{"compound": "Si₅C", "space_group": "Cm", "method": "N12", "density of states within about 0.4 eV of the Fermi level [states/eV per atom]": 0.068}
{"compound": "Co₄IrZr", "space_group": "F4̄3m", "method": "vdW-DF", "density of states within about 0.4 eV of the Fermi level [states/eV per atom]": 1.311, "spin polarisation near the Fermi level [%]": -60.51, "largest spin moment on one atom [μB]": 1.463}
{"compound": "Ca3RhZn3", "space_group": "P-1", "system": "La substituting for Ca (8-fold site), 1 in 12", "method": "DFT-PBEsol", "substitution energy [eV]": -0.34}
{"compound": "InAgSeSO₈", "space_group": "Cm", "method": "DFT-r2SCAN", "shear modulus (Hill average) [GPa]": 19.91, "Young's modulus (Hill average) [GPa]": 51.36, "energy of mixing from AgInSe2O8 and AgInS2O8 in the C2/m structure [meV/atom]": 4.090, "longitudinal speed of sound in a polycrystal [km/s]": 3.845, "transverse speed of sound in a polycrystal [km/s]": 2.091, "elastic Debye temperature [K]": 288.0}
{"compound": "AlY₃N", "space_group": "Pm3̄m", "system": "substitutional Si impurity at the Al site, 1 in 8", "method": "HISS", "density of states within about 0.4 eV of the Fermi level [states/eV per atom]": 0.366}
{"compound": "(010)-oriented GaScY₂N₄ surface", "space_group": "C2/m", "system": "6.5 Å film", "method": "DFT-HSE06", "ionization energy [eV]": 3.74}
{"compound": "Ti2PtCuAl2", "space_group": "P-6m2", "method": "DFT-r2SCAN", "lattice constant a [Å]": 4.346, "lattice constant c [Å]": 5.482, "density [g/cm³]": 7.561, "mean distance to the nearest neighbour [Å]": 2.583, "shortest distance between two atoms [Å]": 2.509}
{"compound": "Zr₃Hf₂Sb₃", "space_group": "P6₃/mcm", "system": "neutral H in an interstitial position, 32-atom cell", "method": "DFT-r2SCAN", "largest shift of a host atom [Å]": 0.209}